First-principles data

r²SCAN on HSE06 geometries predicts that the boron-vacancy pair (BSi–VSi) in 3C-SiC (3C polytype, charge -1, spin 1, about Cs symmetry, nucleus: C with 1 B at 1.79 Å and 3 Si at 1.88 Å, 6.25 Å from the atom with the most spin) (remark: the ground state is unsure; may be spin-contaminated) has an atomic spin population (Voronoi partitioning) of -0.032 electrons.
DD-PBE0 on HSE06 geometries gives tungsten substituting for hafnium (WHf) in orthorhombic HfO₂ in Pca2₁ (charge -1, spin 3/2, about C1 symmetry, nucleus: W with 6 O at 2.07 to 2.23 Å, part of the defect and with the most spin) (remark: the electron may be partly the host's own) an atomic spin population (Voronoi partitioning) of 2.215 electrons.